[HSE06] Th(SO4)(TeO3) (P21/c): electronic contribution to the dielectric constant = 3.46, real part of the refractive index = 1.86, birefringence = 0.125, reflectance in the transparent region below the gap = 0.090, electronic polarisability = 14.7 Å³ per formula unit